Simulation summary

## free-standing (110) slab of polar orthorhombic (Pca21) Hf0.5Zr0.5O2 with 8 cation layers, spontaneous polarization along c, Hf and Zr on alternating atomic planes, 2:1 Cl-for-O exchange, 1 O replaced per 37 Å² of each surface
r2SCAN+rVV10 results
remark: not checked against measurements
cation sublattice layer spacing L1–L2 (L1 at the surface, both faces averaged): 1.518 Å
cation sublattice layer spacing L2–L3 (L1 at the surface, both faces averaged): 2.087 Å
cation sublattice layer spacing L3–L4 (L1 at the surface, both faces averaged): 1.578 Å
cation sublattice layer spacing L4–L5 (L1 at the surface, both faces averaged): 2.058 Å

## a free-standing (10-10) film of 6 cation layers cut from wurtzite (P63mc) GaN, 2×1 cell, with 1 H2O taken up on each face per 33 Å² cell
r2SCAN+rVV10 results
remark: not checked against measurements
cation sublattice layer spacing L1–L2 (L1 at the surface, both faces averaged): 2.759 Å
cation sublattice layer spacing L2–L3 (L1 at the surface, both faces averaged): 2.753 Å
cation sublattice layer spacing L3–L4 (L1 at the surface, both faces averaged): 2.755 Å

## free-standing ZrO2 slab (parent phase: monoclinic P21/c, orientation: (010), cation layers: 3), before adsorption
r2SCAN+rVV10 results
remark: not checked against measurements; it may have no barrier to the lower form; only metastable
cation sublattice layer spacing L1–L2 (L1 at the surface, both faces averaged): 2.620 Å

## free-standing (111) slab of nonpolar orthorhombic (Pbcn) HfO2 with 5 cation layers, indexed with a = 4.9 Å, b = 5.7 Å, c = 5.2 Å, clean slab biaxially strained by -3%
r2SCAN+rVV10 results
remark: not checked against measurements; the film left that phase as it relaxed, and what it became depends on the search
cation sublattice layer spacing L1–L2 (L1 at the surface, both faces averaged): 2.888 Å
cation sublattice layer spacing L2–L3 (L1 at the surface, both faces averaged): 2.933 Å

## I41/amd TiO2 (anatase) as a freestanding (001) slab 6 cation layers thick, (2×2) cell, 3 H2O(ads)/57 Å² on each side
r2SCAN+rVV10 results
remark: not checked against measurements
cation sublattice layer spacing L1–L2 (L1 at the surface, both faces averaged): 2.385 Å
cation sublattice layer spacing L2–L3 (L1 at the surface, both faces averaged): 2.380 Å
cation sublattice layer spacing L3–L4 (L1 at the surface, both faces averaged): 2.385 Å

## a free-standing (100) film of 6 cation layers cut from α-PbO2-type (Pbcn) SnO2, indexed on a 4.7 × 5.7 × 5.2 Å cell, bare
r2SCAN+rVV10 results
remark: not checked against measurements
cation sublattice layer spacing L1–L2 (L1 at the surface, both faces averaged): 2.340 Å
cation sublattice layer spacing L2–L3 (L1 at the surface, both faces averaged): 2.355 Å
cation sublattice layer spacing L3–L4 (L1 at the surface, both faces averaged): 2.363 Å

## free-standing (0001) film of 8 cation layers cut from layered hexagonal (P63/mmc) AlN, 3.3 x 3.3 x 4.1 Å reference cell for hkl, uncovered surfaces
r2SCAN+rVV10 results
remark: not checked against measurements
cation sublattice layer spacing L1–L2 (L1 at the surface, both faces averaged): 2.003 Å
cation sublattice layer spacing L2–L3 (L1 at the surface, both faces averaged): 2.074 Å
cation sublattice layer spacing L3–L4 (L1 at the surface, both faces averaged): 2.061 Å
cation sublattice layer spacing L4–L5 (L1 at the surface, both faces averaged): 2.064 Å

## unsupported (10-10) slab of corundum-type α-Al2O3 (space group R-3c) containing 12 cation layers, 2 adsorbed H2O per face per 62 Å² surface unit cell, indices based on a 4.8 × 4.8 × 13.0 Å unit cell
r2SCAN+rVV10 results
remark: not checked against measurements
cation sublattice layer spacing L1–L2 (L1 at the surface, both faces averaged): 1.353 Å
cation sublattice layer spacing L2–L3 (L1 at the surface, both faces averaged): 1.411 Å
cation sublattice layer spacing L3–L4 (L1 at the surface, both faces averaged): 1.360 Å
cation sublattice layer spacing L4–L5 (L1 at the surface, both faces averaged): 1.375 Å
cation sublattice layer spacing L5–L6 (L1 at the surface, both faces averaged): 1.369 Å
cation sublattice layer spacing L6–L7 (L1 at the surface, both faces averaged): 1.374 Å